DFT results

Compound  Space group  System  Method  Remark  Result
amorphous In-Zn oxide (In:Zn = 5:1)  -  O atom (bonded to 3 In; 2.74 Å from the defect) at interstitial H (charge -1; as H on metal; nearest metals In at 1.8 Å, In at 2.1 Å, In at 2.8 Å, In at 3.1 Å and In at 3.2 Å)  r²SCAN  not checked against measurements; a learned potential made the glass; usually not the lowest form at this charge; without the cell's charged background, about 0.2 eV higher per unit of positive charge; with the core hole its sign may differ  O 1s binding energy shift in the initial-state approximation, relative to the O mean in the pristine film -0.26 eV; ΔEB(O 1s, initial state) with respect to the same site in the defect-free cell -0.17 eV
(110) facet of α-PdCl2  -  reaction Pd(acac)* + Cl* + Hacac(g) → Pd(acac)2* + HCl(g) at a top Pd atom (originally bonded to 4 Cl), 1.55 nm² cell  r²SCAN+rVV10  not checked against measurements; a state may be metastable  ΔE_uptake of the ligand 0.20 eV
InGaZnO4 in non-crystalline form  -  reaction In-O + HCl → In-Cl + H-O of one molecule with one In-O bond, at one 2.2 Å bond picked as typical, with the attacked In bonded to 5 O, and the leaving O to 2 Zn and 2 In at angles of 103°, 104° and 105° to the bond  r²SCAN+rVV10  this method missed its lab check on reaction energies; a learned potential made the glass; other bonds change too; the search is unsure in glasses with a metal; the molecule falls apart with no barrier  E(product) − E(empty glass) − E(free molecule) 0.74 eV
adsorbed SiH2Cl on tetragonal WSi2(112) (Si termination, 12.1 F/nm² preadsorbed)  -  1.24 nm² cell  RPBE//rev-vdW-DF2  the same calculation in rev-vdW-DF2 missed its lab check on clean surfaces; the surface itself rearranges; the layer rearranges into a higher form than its reference, and a lower one may exist; the layer has a lower arrangement that the search missed; the search may have missed a lower arrangement of the layer; may include a further rebuilding of the surface  ΔE_form with SiH4, HCl and H2 gases as the energy reference -0.18 eV; adsorption energy relative to that on the clean surface (positive = destabilized) 1.03 eV
the reaction CH3* → CH2* + H* on Ni/Si-terminated NiSi(111) precovered with 5.2 CH3 per nm²  -  1.16 nm² cell  harmonic transition-state theory on RPBE//rev-vdW-DF2  -  log10(kf/s⁻¹) at 200 °C 4.7; log10(kf/s⁻¹) at 300 °C 6.1; log10(kf/s⁻¹) at 400 °C 7.1
(0001) face of beta-Si3N4 carrying 6.0 NH2 and 6.0 NH groups per square nanometer  -  etch step (*N)2(*NH)SiCl + HF(g) → (*N)(*NH)SiClF + *NH (HF breaking the Si-N back bond (to *N)), 1.50 nm² cell  r²SCAN+rVV10  the saddle covers only a later part of the step  zero-point energy correction to the barrier relative to the adsorbed reactant 0.05 eV; vibrational zero-point correction to the saddle-point energy relative to the infinitely separated reactants 0.10 eV
Hf  P63/mmc  Mn migration by the vacancy mechanism, on Hf's site, paired with a vacancy of Hf  r²SCAN  -  local magnetic moment on Mn in the transition state 3.98 μ_B; V_rel (saddle point) -11.6 Å3; d_min(Mn-Hf) at the TS 2.66 Å
wurtzite ZnO  -  Sr incorporated on the Zn sublattice, neutral, 1e20 defects/cm³  PBEsol (partly with r²SCAN force constants) + T-matrix and Boltzmann transport  the same calculation in r2SCAN missed its lab check  average inverse relaxation time for phonon-defect scattering at 1.5 THz (force-constant change ΔK only) 17 ns⁻¹; average inverse relaxation time for phonon-defect scattering at 2 THz (force-constant change ΔK only) 95 ns⁻¹; average inverse relaxation time for phonon-defect scattering at 3 THz (force-constant change ΔK only) 44 ns⁻¹; average inverse relaxation time for phonon-defect scattering at 4 THz (force-constant change ΔK only) 21 ns⁻¹
perovskite superlattice with SrTiO3 and SrZrO3 layered parallel to the (110) plane  -  2 and 2 cation planes in turn, stress-free, space group Pc  PBEsol  not checked against measurements  minimum Γ-point optical phonon wavenumber (80-atom cell, without LO/TO splitting) 64 cm⁻¹; frequency of the highest zone-center optical mode (80 atoms per cell, no LO/TO splitting) 807 cm⁻¹
chlorine-terminated m-HfO2(-111) with a Cl surface density of 9.2 nm⁻²  -  reaction Hf* + Cl* + NH3(g) → Hf(NH2)* + HCl(g) at a top Hf atom (originally bonded to 4 O and 3 Cl), 1.31 nm² cell  HSE06-D3(BJ)//r²SCAN+rVV10  not checked against measurements; a state may be metastable; includes the strain of a crowded layer; may include a rearrangement of the surface  ΔE_uptake of the ligand 0.24 eV
(CH3)3CNH2* → CH3C(CH2)(CH3)NH2* + H* step on the (0001) facet of Ru precovered with 1.3 DMPD per nm²  -  1.59 nm² cell, dmpd: 2,4-dimethylpentadienyl  rev-vdW-DF2  this method missed its lab check on clean surfaces' barriers; any barrier to entering the layer is left out  transition-state energy relative to the gas-phase reactant -0.57 eV
bare Ti(0001)  -  ordered monolayer of the carboxylic acid C5H10O2 (R-COOH → RCOO* + ½ H2, R = butyl), 4.49 molecules per nm², 1 per cell  rev-vdW-DF2  this kind of calculation missed its lab check; r2SCAN+rVV10's magnetism here may be an artefact; such changes were mostly too negative; a carboxylate has bent over, and binds through its carbon too; without spin, though the layer may be magnetic  work function shift ΔΦ on coating -1.45 eV
parallel-plate capacitor of wurtzite-type Al0.67Sc0.33N(0001) with both Mo(110) plates grounded  -  8 cation planes thick, ordered alloy with zigzag chains of the rarer cation, bcc Mo strained to fit the film, abrupt single-domain model, polarized from bottom to top, with one N vacancy in the layer of cation plane 2 from the bottom, one per 83 Å², neutral cell  r²SCAN+rVV10  not checked against measurements  distance of the closest scandium atom from the vacancy site in the optimised geometry 2.08 Å; distance of the closest nitrogen atom from the vacancy site in the optimised geometry 2.73 Å; distance of the closest aluminum atom from the vacancy site in the optimised geometry 1.84 Å
oxidation of Si(OH)-H at its Si-H bond, on an edge of an H-capped ten-atom cage cluster of silicon mimicking the (100) face, by H2O2 with HCl in aqueous solution  -  3 further explicit waters, etchant at 1 mol/L, its parts already together, an alternative to the lowest path found, one-step oxidation  r²SCAN-D4/SMD//B3LYP-D4  this method missed its lab check  Δ‡G at 25 °C (greatest increase from the reactants or any preceding local minimum) 62.2 kJ mol⁻¹
Si vacancy near the interface in a HfO2/SiO2/Si0.75Ge0.25(001) stack, Si0.75Ge0.25 strained to Si  -  1.6 Å into the Si0.75Ge0.25 from interface 4, the lower (001) face of Si0.75Ge0.25 against SiO2, at a site bonded to 4 Si  HSE06  one site in one model  total spin magnetisation in charge state 0 0.00 μ_B; nearest Si–Si spacing across the vacancy for q = 0 2.96 Å
Al(111) (clean surface)  -  F atom (bonded to C; F-C 1.38 Å; one of 4 alike) of intact adsorbed hexafluorobutadiene, coverage 0.91 per nm²  r²SCAN+rVV10  at best metastable, as a reacted form is lower  vertical distance above the highest heavy atom of the adsorbate-free surface 2.9 Å